We ran MACE-MPA-0 (machine-learned potential) on Cd6MnTe7 (R3m) and found that its shear modulus (VRH average) is 12.23 GPa, its modulus of elasticity (Hill average) is 32.89 GPa, its elastic stiffness coefficient c11 is 56.10 GPa, its elastic stiffness coefficient c12 is 27.26 GPa, its elastic stiffness coefficient c13 is 22.82 GPa and its elastic stiffness coefficient c33 is 59.39 GPa. When Tl2TeCl4I2 (I4/m, #87) is calculated with vdW-DF3-opt1, the shear modulus (VRH average) is 8.32 GPa, the modulus of elasticity (Hill average) is 21.78 GPa, the elastic stiffness coefficient c11 is 32.07 GPa, the elastic stiffness coefficient c12 is 6.77 GPa and the elastic stiffness coefficient c13 is 14.47 GPa. When Sr2HfPbO6 (R3, #146) is calculated with SevenNet-0 (machine-learned potential), the shear modulus (VRH average) is 56.66 GPa, the modulus of elasticity (Hill average) is 146.7 GPa, the elastic stiffness coefficient c11 is 224.1 GPa, the elastic stiffness coefficient c12 is 103.1 GPa, the elastic stiffness coefficient c13 is 75.62 GPa and the elastic stiffness coefficient c33 is 147.4 GPa. When L12 AgCu3 (Pm-3m, #221) (fixed PdCu3 cell) is calculated with PET-MAD-S 1.6 (machine-learned potential), the shear modulus (VRH average) is 52.48 GPa, the modulus of elasticity (Hill average) is 141.3 GPa, the elastic stiffness coefficient c11 is 189.8 GPa, the elastic stiffness coefficient c12 is 134.1 GPa, the elastic stiffness coefficient c44 is 80.15 GPa and the polycrystalline Poisson's ratio ν (Hill average) is 0.346. When BAl3As2P2 (Pm, #6) is calculated with GFN1-xTB (tight binding), the shear modulus (VRH average) is 36.94 GPa, the modulus of elasticity (Hill average) is 96.11 GPa, the polycrystalline Poisson's ratio ν (Hill average) is 0.301, the empirical Vickers hardness estimate is 5.578 GPa, the longitudinal acoustic velocity (polycrystalline average) is 6.247 km s⁻¹ and the aggregate shear-wave velocity VS is 3.333 km s⁻¹. When SrCo2Ga2 (Fddd, #70) is calculated with PET-OMat-S (machine-learned potential), the shear modulus (VRH average) is 26.58 GPa, the modulus of elasticity (Hill average) is 71.02 GPa, the polycrystalline Poisson's ratio ν (Hill average) is 0.336, the longitudinal acoustic velocity (polycrystalline average) is 4.199 km s⁻¹, the aggregate shear-wave velocity VS is 2.087 km s⁻¹ and the Debye temperature from elastic constants is 262.4 K. When SrRuTeO6 (P-31m) is calculated with MACE-MPA-0+D3(BJ) (machine-learned potential), the shear modulus (VRH average) is 31.42 GPa, the modulus of elasticity (Hill average) is 82.67 GPa, the highest zone-center phonon frequency of the computed cell is 550.2 cm^-1, the ΔE vs. P312 order is 122.4 meV/atom, the polycrystalline Poisson's ratio ν (Hill average) is 0.316 and the longitudinal acoustic velocity (polycrystalline average) is 4.783 km s⁻¹. We ran DFT-HSE06 on Cs2NaFeF6 (Fm-3m, #225) and found that its shear modulus (VRH average) is 17.81 GPa, its modulus of elasticity (Hill average) is 46.03 GPa, its elastic stiffness coefficient c11 is 51.40 GPa, its elastic stiffness coefficient c12 is 29.73 GPa, its elastic stiffness coefficient c44 is 24.84 GPa and its largest atomic spin magnetic moment is 4.274 μB. When MoRuIrO6 (P3m1) is calculated with PET-OMat-S (machine-learned potential), the shear modulus (VRH average) is 118.7 GPa, the modulus of elasticity (Hill average) is 310.3 GPa, the elastic stiffness coefficient c11 is 407.4 GPa, the elastic stiffness coefficient c12 is 189.5 GPa, the elastic stiffness coefficient c13 is 193.7 GPa and the elastic stiffness coefficient c33 is 445.5 GPa. When NiCu2Sn4 (C2/m) is calculated with PET-OMat-S (machine-learned potential), the shear modulus (VRH average) is 29.85 GPa, the modulus of elasticity (Hill average) is 79.51 GPa, the polycrystalline Poisson's ratio ν (Hill average) is 0.332, the longitudinal acoustic velocity (polycrystalline average) is 3.835 km s⁻¹, the aggregate shear-wave velocity VS is 1.923 km s⁻¹ and the Debye temperature from elastic constants is 238.9 K. When Mo3SSe5 (Cm) is calculated with MACE-MPA-0+D3(BJ) (machine-learned potential), the shear modulus (VRH average) is 30.73 GPa, the modulus of elasticity (Hill average) is 78.46 GPa and the polycrystalline Poisson's ratio ν (Hill average) is 0.277. We ran PET-MAD-S 1.6 (machine-learned potential) on Ti4Pt5Pd (P4/mmm, #123) and found that its shear modulus (VRH average) is 62.86 GPa, its modulus of elasticity (Hill average) is 168.7 GPa, its elastic stiffness coefficient c11 is 223.7 GPa, its elastic stiffness coefficient c12 is 137.3 GPa, its elastic stiffness coefficient c13 is 152.8 GPa and its elastic stiffness coefficient c33 is 291.4 GPa. We ran PET-OMat-S (machine-learned potential) on bornhardtite (Co3Se4) and found that its shear modulus (VRH average) is 36.74 GPa, its modulus of elasticity (Hill average) is 98.28 GPa, its elastic stiffness coefficient c11 is 163.6 GPa, its elastic stiffness coefficient c12 is 69.45 GPa, its elastic stiffness coefficient c44 is 31.09 GPa and its polycrystalline Poisson's ratio ν (Hill average) is 0.338. We ran MACE-MPA-0 (machine-learned potential) on La2Co2Si (R-3m, #166) (remark: doubtful: the cell is unstable against strain in DFT) and found that its shear modulus (VRH average) is 23.11 GPa, its modulus of elasticity (Hill average) is 60.64 GPa, its elastic stiffness coefficient c11 is 122.0 GPa, its elastic stiffness coefficient c12 is 34.39 GPa, its elastic stiffness coefficient c13 is 29.69 GPa and its elastic stiffness coefficient c33 is 70.39 GPa. We ran MACE-MPA-0 (machine-learned potential) on Ir2PtNi (Pmm2, #25) and found that its shear modulus (VRH average) is 122.9 GPa, its modulus of elasticity (Hill average) is 324.3 GPa, its energy per atom referenced to the I-4m2 structure is -23.41 meV/atom, its polycrystalline Poisson's ratio ν (Hill average) is 0.320, its longitudinal acoustic velocity (polycrystalline average) is 4.950 km s⁻¹ and its aggregate shear-wave velocity VS is 2.548 km s⁻¹. We ran PET-OMAD-S (machine-learned potential) on SrNbSb2 (R-3m, #166) and found that its shear modulus (VRH average) is 26.18 GPa, its modulus of elasticity (Hill average) is 69.23 GPa, its elastic stiffness coefficient c11 is 94.73 GPa, its elastic stiffness coefficient c12 is 32.49 GPa, its elastic stiffness coefficient c13 is 62.27 GPa and its elastic stiffness coefficient c33 is 93.19 GPa. We ran PET-OMat-S (machine-learned potential) on Zn8Sn (I4/mmm, #139) (fixed Cu8Sn cell) and found that its shear modulus (VRH average) is 23.19 GPa, its modulus of elasticity (Hill average) is 66.82 GPa, its elastic stiffness coefficient c11 is 222.3 GPa, its elastic stiffness coefficient c12 is 203.9 GPa, its elastic stiffness coefficient c13 is 141.1 GPa and its elastic stiffness coefficient c33 is 273.6 GPa. We ran MACE-MPA-0 (machine-learned potential) on ordered In0.75Ga0.25As0.5Sb0.5 (Pm, #6) and found that its shear modulus (VRH average) is 19.28 GPa, its modulus of elasticity (Hill average) is 50.57 GPa, its polycrystalline Poisson's ratio ν (Hill average) is 0.311, its empirical Vickers hardness estimate is 2.912 GPa, its longitudinal acoustic velocity (polycrystalline average) is 3.639 km s⁻¹ and its aggregate shear-wave velocity VS is 1.905 km s⁻¹. When AuIn2 (Fm-3m, #225) is calculated with PET-OMAD-S (machine-learned potential), the shear modulus (VRH average) is 15.24 GPa, the modulus of elasticity (Hill average) is 42.53 GPa, the elastic stiffness coefficient c11 is 85.29 GPa, the elastic stiffness coefficient c12 is 58.81 GPa, the elastic stiffness coefficient c44 is 16.75 GPa and the polycrystalline Poisson's ratio ν (Hill average) is 0.395. We ran PET-OMAD-S (machine-learned potential) on PtSbSe (P3m1, #156) and found that its shear modulus (VRH average) is 21.18 GPa, its modulus of elasticity (Hill average) is 57.71 GPa, its energy per atom referenced to the P213 structure is 53.26 meV/atom, its polycrystalline Poisson's ratio ν (Hill average) is 0.362, its longitudinal acoustic velocity (polycrystalline average) is 3.109 km s⁻¹ and its aggregate shear-wave velocity VS is 1.444 km s⁻¹. When Os4Pt5 (I4/mmm, #139) is calculated with PET-OMat-S (machine-learned potential), the shear modulus (VRH average) is 130.2 GPa, the modulus of elasticity (Hill average) is 338.4 GPa, the elastic stiffness coefficient c11 is 441.5 GPa, the elastic stiffness coefficient c12 is 177.4 GPa, the elastic stiffness coefficient c13 is 217.7 GPa and the elastic stiffness coefficient c33 is 431.2 GPa. When ordered In0.2Al0.8P0.8As0.2 (I-4, #82) (fixed GaAl4P4As cell) is calculated with GFN1-xTB (tight binding), the shear modulus (VRH average) is 31.85 GPa, the modulus of elasticity (Hill average) is 83.75 GPa, the elastic stiffness coefficient c11 is 109.8 GPa, the elastic stiffness coefficient c12 is 53.67 GPa, the elastic stiffness coefficient c13 is 61.44 GPa and the elastic stiffness coefficient c33 is 104.8 GPa. We ran MACE-MPA-0 (machine-learned potential) on Co2Ag3Ir3 (Amm2) and found that its shear modulus (VRH average) is 53.01 GPa, its modulus of elasticity (Hill average) is 143.5 GPa, its polycrystalline Poisson's ratio ν (Hill average) is 0.354, its longitudinal acoustic velocity (polycrystalline average) is 4.059 km s⁻¹, its aggregate shear-wave velocity VS is 1.931 km s⁻¹ and its Debye temperature from elastic constants is 263.0 K. We ran SevenNet-0 (machine-learned potential) on YSc7N8 (R-3m, #166) and found that its shear modulus (VRH average) is 98.82 GPa, its modulus of elasticity (Hill average) is 251.5 GPa, its elastic stiffness coefficient c11 is 318.4 GPa, its elastic stiffness coefficient c12 is 120.4 GPa, its elastic stiffness coefficient c13 is 113.2 GPa and its elastic stiffness coefficient c33 is 328.7 GPa. We ran PET-OMat-S (machine-learned potential) on Fe6GaCd (P4/mmm, #123) (fixed Fe6GaIn cell) and found that its shear modulus (VRH average) is 50.97 GPa, its modulus of elasticity (Hill average) is 134.9 GPa, its elastic stiffness coefficient c11 is 155.7 GPa, its elastic stiffness coefficient c12 is 115.5 GPa, its elastic stiffness coefficient c13 is 113.9 GPa and its elastic stiffness coefficient c33 is 150.2 GPa. When GdInS2 (R-3m) is calculated with DFT-PBEsol, the shear modulus (VRH average) is 25.88 GPa, the modulus of elasticity (Hill average) is 65.45 GPa, the elastic stiffness coefficient c11 is 80.88 GPa, the elastic stiffness coefficient c12 is 22.11 GPa, the elastic stiffness coefficient c13 is 31.15 GPa and the elastic stiffness coefficient c33 is 88.31 GPa. When AlSe (P63mc, #186) is calculated with r2SCAN+D3(BJ), the shear modulus (VRH average) is 18.46 GPa, the modulus of elasticity (Hill average) is 46.09 GPa, the elastic stiffness coefficient c11 is 100.3 GPa, the elastic stiffness coefficient c12 is 27.11 GPa and the elastic stiffness coefficient c13 is 8.69 GPa. We ran PET-OMat-S (machine-learned potential) on SnSi8C (R3m, #160) and found that its shear modulus (VRH average) is 38.91 GPa, its modulus of elasticity (Hill average) is 100.6 GPa, its elastic stiffness coefficient c11 is 126.8 GPa, its elastic stiffness coefficient c12 is 44.81 GPa, its elastic stiffness coefficient c13 is 53.64 GPa and its elastic stiffness coefficient c33 is 183.4 GPa. We ran rev-vdW-DF2 on 2H-MoSSe (P63mc, #186) and found that its shear modulus (VRH average) is 39.10 GPa, its modulus of elasticity (Hill average) is 93.68 GPa, its elastic stiffness coefficient c11 is 175.9 GPa, its elastic stiffness coefficient c12 is 5.99 GPa, its elastic stiffness coefficient c13 is 25.10 GPa and its elastic stiffness coefficient c33 is 54.95 GPa. When BeHg3SeTe3 (Amm2) is calculated with DFT-r2SCAN, the shear modulus (VRH average) is 17.42 GPa, the modulus of elasticity (Hill average) is 46.41 GPa, the polycrystalline Poisson's ratio ν (Hill average) is 0.332, the longitudinal acoustic velocity (polycrystalline average) is 3.079 km s⁻¹, the aggregate shear-wave velocity VS is 1.545 km s⁻¹ and the Debye temperature from elastic constants is 165.1 K. When WAu5 (P-62m, #189) is calculated with PET-OMat-S (machine-learned potential), the shear modulus (VRH average) is 44.23 GPa, the modulus of elasticity (Hill average) is 121.9 GPa, the elastic stiffness coefficient c11 is 251.7 GPa, the elastic stiffness coefficient c12 is 139.7 GPa, the elastic stiffness coefficient c13 is 120.0 GPa and the elastic stiffness coefficient c33 is 237.7 GPa. We ran PET-MAD-S 1.6 (machine-learned potential) on InS (Fm-3m, #225) (pressure: 1.5 GPa) and found that its shear modulus (VRH average) is 26.15 GPa, its modulus of elasticity (Hill average) is 68.16 GPa, its elastic stiffness coefficient c11 is 111.1 GPa, its elastic stiffness coefficient c12 is 31.16 GPa, its elastic stiffness coefficient c44 is 19.55 GPa and its polycrystalline Poisson's ratio ν (Hill average) is 0.303.